MnBa2TeO6 (space group Fm-3m), (001) plane strained biaxially by +1.5%, remaining dimensions unchanged
functional: r2SCAN
remark: not the ground state
magnetic moment per atom: 0.50 Bohr magnetons per atom